crystal  space group  system  functional  remark  result
single osmium atom on the (100) face of gold  -  -  transition-state theory on PBEsol with r²SCAN+rVV10's prefactor  the same calculation in r2SCAN+rVV10 missed its lab check on barriers; the adatom is metastable, as it's lower once it enters or rearranges the surface  rate per path of hopping in the easiest direction (25 °C) 1.1e-16 s⁻¹; rate per path of hopping in the easiest direction (100 °C) 5.8e-11 s⁻¹; rate per path of hopping in the easiest direction (250 °C) 0.00020 s⁻¹; rate per path of hopping in the easiest direction (400 °C) 0.85 s⁻¹
nitrogen interstitial in the subsurface region of NiAl(100) (Al-terminated)  -  most stable subsurface site at depths of 2.15 to 4.3 Å, 1.5 N per nm²  BEEF-vdW on rescaled rev-vdW-DF2 geometries  the same calculation in rev-vdW-DF2 missed its lab check on pure metals  energy relative to N on the surface 2.80 eV
Cl-modified Mo(100) (5.1 Cl nm⁻² added to the bare surface)  -  recoil ejection of Cl from the surface, outermost surface Cl, 2-fold coordinated to Mo, kicked straight out along the normal, lateral cell area 0.79 nm², 0 K  r²SCAN molecular dynamics  this method missed its lab check on differences between elements' cohesive energies; the fragment may still share charge with the slab where its flight was stopped  threshold recoil energy 4.76 eV; ratio of the threshold recoil energy to the frozen-atom removal energy 1.03
a 5-atom Mg cluster on α-cristobalite SiO2(101) with 4.9 single silanols per nm²  -  lowest form found, unreacted with the surface  rev-vdW-DF2  the same calculation in r2SCAN+rVV10 missed its lab check; may include a change of the surface itself  binding energy per atom against isolated adatoms (positive if bound) 0.31 eV; energy to detach one atom as an isolated adatom 0.41 eV; energy per atom relative to the bulk metal 0.90 eV; binding energy per atom against free atoms (positive if bound) 0.47 eV; energy to split into adsorbed clusters of 3 and 2 atoms 1.02 eV
diffusion of the pair of substitutional Ge and a vacancy on Al sites along the Σ5 (310)[001] symmetric tilt grain boundary in L12 Al3Sc  -  -  RPBE  not checked against measurements  migration barrier (along [001]) 1.37 eV; migration barrier (along [1-30]) 2.10 eV; migration barrier in the easiest direction minus the bulk's 0.31 eV; migration barrier in the easiest direction minus the bulk's, plus the segregation energy -1.08 eV
HI(ads) → H(ads) + I(ads) on NbSi$_{2}$(10$\bar{1}$2) (Si termination) with 9.8 Si nm⁻² preadsorbed  -  periodic surface cell of 1.53 square nanometres  rev-vdW-DF2  this method missed its lab check on clean surfaces' barriers; an adsorbed state may be short-lived; no saddle, as the path falls straight to the products; the top lies below the separated reactants or products  energy of the proposed path's top above the adsorbed reactant -0.07 eV
cubic carbon (C)  #227  beryllium–vacancy pair (Be$_{C}$–V$_{C}$), ground-state structure at each charge state q  HSE06  -  lowest principal value of the elastic dipole (positive if it expands the crystal) (charge -2, Fermi level at the valence band top) -12.7 eV; middle principal value of the elastic dipole (positive if it expands the crystal) (charge -2, Fermi level at the valence band top) 14.3 eV; highest principal value of the elastic dipole (positive if it expands the crystal) (charge -2, Fermi level at the valence band top) 14.3 eV
a-C:H with 36 at.% H (modeled as C$_{96}$H$_{54}$)  -  reaction C-C + HBr → C-Br + H-C of one molecule with one C-C bond, lowest identified by screening such bonds  r²SCAN on r²SCAN+rVV10 geometries  barely checked against measurements; the glass is a bond-switching model; probably about 0.2 eV too low, to judge by coupled cluster on molecules; the molecule may have easier ways to react  transition-state energy (relative to the free gas and the empty glass) 0.61 eV
reaction Co(acac)2* → Co(CH3C(O)CHC(CH2)O)(acac)* + H* on Si-terminated CoSi2(111) precovered with 4.0 CH3 per nm²  -  1.49 nm² cell, acac: acetylacetonate  harmonic transition-state theory on RPBE//rev-vdW-DF2  the surface itself rearranges; may be too fast, as any rise to the separated fragments isn't counted; the reactant is unbound in this method, so this means little  log10 of the forward rate constant in s⁻¹ (200 °C) 12.0; log10 of the forward rate constant in s⁻¹ (300 °C) 12.4; log10 of the forward rate constant in s⁻¹ (400 °C) 12.7
Rh(acetylacetonato)3 on (211)-oriented Rh with predeposited O at an areal density of 5.6 atoms/nm²  -  1.78 nm² cell, acac: acetylacetonate  optB88-vdW//rev-vdW-DF2  the same calculation in rev-vdW-DF2 missed its lab check on clean surfaces  adsorption energy (negative if bound) -1.83 eV; change in adsorption energy from the clean surface (positive if weaker) 1.15 eV
I/Ir(100) with 0.9 I atoms nm⁻² adsorbed on the originally clean surface  -  in-plane supercell area: 1.18 nm2  RPBE//r²SCAN+rVV10  r2SCAN+rVV10 missed its lab check on level shifts  work function 4.91 eV; change in work function from the unmodified surface -0.49 eV
amorphous indium gallium oxide with an atomic In:Ga ratio of 1:2  -  In atom (with a share of the trapped electrons; neighbours O at 2.15, 2.21, 2.22 and 2.33 Å; nearest metal Ga at 2.58 Å; 1.54 Å from the defect) at an O vacancy with one H 3.6 Å away (charge -1; as H on metal; the missing O was bonded to 1 In and 2 Ga; the metals nearest to the vacant site are In at 1.5 Å, Ga at 1.7 Å, In at 2.5 Å, Ga at 3.0 Å and Ga at 3.3 Å)  HSE06 on r²SCAN geometries  such values missed their lab check, which had only other elements; a learned potential made the glass; metals trap two of the electrons, and in HSE06 such forms are almost never as stable as charge +1; the sign means little, as η is near 1  quadrupole coupling C_Q of ¹¹⁵In -312 MHz; field-gradient asymmetry η 0.91